Simulation summary

At the DFT-PBEsol level, Zr2CN (P4/mmm) (+0.75% uniaxial strain along [100]) shows a volume of 12 Å³/atom. At the PET-OMAD-S (machine-learned potential) level, Sc<sub>4</sub>Mn<sub>7</sub>Al (P-3m1) (-3% axial strain in the [11-20] direction) shows a volume of 14 Å³/atom.